DFT results

With DFT-PBEsol, we obtain for ordered Sc0.4Ga0.2Al0.4N [No. 166] a lowest optical phonon frequency at Γ (imaginary shown as negative) of 108.6 cm^-1, an average high-frequency dielectric constant of 8.475 and a mean long-wavelength refractive index of 2.911.
Calculations on ordered CuGaSe1.5S0.5 [No. 5] with HISS yield a lowest optical phonon frequency at Γ (imaginary shown as negative) of 70.22 cm^-1.
Calculations on BiAg3Te4 [No. 12] with DFT-HSE06 yield a lowest optical phonon frequency at Γ (imaginary shown as negative) of -46.96 cm^-1.
Calculations on ordered Cd0.5Hg0.5S [No. 160] (at a pressure of 4.5 GPa) with PET-OMat-S (machine-learned potential) yield a lowest optical phonon frequency at Γ (imaginary shown as negative) of 21.15 cm^-1.